Simulation summary

| Crystal | Symmetry | System | Method | Average κ_lat (r2SCAN+vdW, 300 K) [W m⁻¹ K⁻¹] | Minimum principal component of κ_ph(300 K) from the BTE at the r²SCAN level [W m⁻¹ K⁻¹] | κ_ph anisotropy ratio (max/min, 300 K, r2SCAN-BTE) | Average phonon broadening relative to mode frequency at 300 K from the BTE with the r2SCAN functional [%] | Relative coherence contribution to the lattice thermal conductivity at 300 K (BTE, r2SCAN) [%] |
|---|---|---|---|---|---|---|---|---|
| triclinic CsSbTeSe3 | P-1 | temperature: 300 | Boltzmann equation in r2SCAN+rVV10 | 0.41 | 0.36 | 1.30 | 6.30 | 33.35 |
| cubic Cs4Pb3Ge | P-43n | temperature: 300 | Boltzmann equation in r2SCAN+rVV10 | 0.23 | 0.23 | 1.00 | 6.24 | 39.03 |
| orthorhombic Rb4Mg3Hg3Te8 | I222 | temperature: 300 | Boltzmann equation in r2SCAN+rVV10 | 0.29 | 0.24 | 1.40 | 7.67 | 37.59 |
| tetragonal B2AsP | P-4m2 | temperature: 300 | Boltzmann equation in r2SCAN+rVV10 | 410.9 | 340.91 | 1.31 | 0.10 | 0.03 |